Computed values

PbBiGaHf2Ti3O16 (P-1) by r²SCAN+rVV10 -> ρ_calc 7.79 g/cm^3, energy relative to the most stable decomposition products 46 meV atom⁻¹, cohesive energy per atom 6.13 eV/atom
YTh2GeSi4 (Fdd2) by HSE -> ρ_calc 7.09 g/cm^3, energy relative to the most stable decomposition products 5 meV atom⁻¹